When Al<sub>2</sub>BiLuO<sub>6</sub> (space group P4/mmm) is calculated with DFT-HSE06, the computed smallest direct gap is 4.208 eV.
We ran SevenNet-0 (machine-learned potential) on Co3Cu (space group P-6m2) (remark: without LO-TO splitting) and found that its highest zone-center phonon frequency is 227 cm⁻¹.
We ran DFT-PBEsol on TaZrSi<sub>2</sub> (space group Cmmm) and found that its mean Fermi velocity is 5.035 10⁵ m/s.
We ran DFT (LDA) on Lu<sub>2</sub>MgO<sub>4</sub> (space group I4/mmm) and found that its volume is 10.8 Å³ per atom.
We ran HSE06@PBE on SnGeO<sub>4</sub> (space group I-4) and found that its computed band gap is 4.37 eV.
When AlMn<sub>3</sub>C (space group Pm-3m) (10 GPa) is calculated with DFT-PBE, the computed band gap is 0.00 eV.
We ran DFT-PBEsol on Sn<sub>2</sub>Si<sub>3</sub>Ge<sub>5</sub> (space group R3m) (remark: doubtful: it includes the strain energy of another functional's geometry) and found that its formation energy is 0.09 eV per atom.
We ran DFT-PBEsol on Co<sub>2</sub>Ir (space group P-3m1) (ε_[0001] = -1.2%, uniaxial) (remark: not the ground state) and found that its lattice constant a is 2.602 Å, its lattice constant c is 6.060 Å, its density is 14.49 g/cm³, its mean distance to the nearest neighbour is 2.457 Å, its shortest distance from Ir to its first shell of neighbours is 2.579 Å and its longest distance from Ir to its first shell of neighbours is 2.602 Å.